Computed values

bare α-quartz SiO2(0001), closed by siloxane bridges, etch step (*O)2SiF2 + H2O(g) → (*O)SiF2(OH) + *OH (H2O breaking the Si-O back bond; once the site has reacted with 2 HF), 1.44 nm² cell by transition-state theory on rev-vdW-DF2//r2SCAN+rVV10 (remark: r2SCAN+rVV10 missed its lab check on barriers) -> log10 of the pseudo-first-order rate constant in s⁻¹ per free site, from the gas at 1 Torr and 25 °C -9.9, log10 of the pseudo-first-order rate constant in s⁻¹ per free site, from the gas at 1 Torr and 250 °C -5.1, log10 of the pseudo-first-order rate constant in s⁻¹ per free site, from the gas at 1 Torr and 600 °C -2.5, log10 k_ads→TS (s⁻¹) at 25 °C, adsorbed state as reactant -4.2, log10 k_ads→TS (s⁻¹) at 250 °C, adsorbed state as reactant 2.0
GaN (P63mc) with Ti on 6.25% of the Ga sites (2.7×10²¹ cm⁻³), periodic array of neutral dopants, at the undoped r2SCAN lattice, site symmetry m, no spin-orbit coupling by DFT (r2SCAN) (remark: not checked against measurements; another form is close in energy, and other methods may prefer it; dopant states pin the Fermi level, so the carrier count is an estimate) -> electron Fermi energy (E_F − E_c) from the unperturbed host band structure at the same carrier concentration 0.644 eV, density of states at E_F with the host bands unperturbed and E_F shifted to give the same electron concentration 8e+20 per eV per cm³
HfO2 (Pca21), N on O's site next to Sr on Hf's site, charge 0, spin 1/2, on the O site with 3 Hf at a mean 2.10 Å, about C1 symmetry, nucleus: O with 1 N at 1.38 Å and 4 Hf at 2.25 to 2.66 Å, 1.38 Å from the atom with the most spin by hybrid DFT (HSE06) (remark: the electron may be partly the host's own) -> a_iso(¹⁷O) -14.5 MHz, ¹⁷O anisotropic hfi parameter (A∥ − a)/2 -26.6 MHz, ¹⁷O NQCC -11.7 MHz, EFG asymmetry (V_xx − V_yy)/V_zz 0.49, spin density integrated over the atom's Voronoi cell 0.144 electrons, s-orbital spin population in the atom's PAW sphere 0.002 electrons
wurtzite AlN (P63mc), Ge on Al's site next to O on N's site, charge -2, atom: Al with 1 O at 1.78 Å and 3 N at 1.88 Å, 1.8 Å from the defect by DFT (r2SCAN) -> Al Bader charge q (ground state) 2.43 e, change in Al Bader charge relative to the perfect crystal 0.02 e